DFT results

crystal	symmetry	system	theory	defect formation energy [eV]
WMoSi4	Pmmn	neutral Mo vacancy, 24-atom cell, from the pure elements	PBE	3.7